Computed values

* SnGe₃ (P4̄m2, #115), Pmm2 order: GGA-PBE density of states within about 0.4 eV of the Fermi energy 0.086 states/eV per atom, relative energy vs. P4̄m2 ordering 0.001 meV atom⁻¹
* TaNb3O8 (Cmmm), +1% uniaxial strain along [001]: r²SCAN density of states within about 0.4 eV of the Fermi energy 0.322 states/eV per atom, E_strain 0.538 meV atom⁻¹, uniaxial stress (+ tensile, − compressive) 1.755 GPa